PET-OMAD-S (machine-learned potential) run on chalcopyrite CdSiAs2 in I-42d, tetragonal finished: heat of formation = -0.10 eV per atom [expt.: formation enthalpy -74.5 kJ/mol]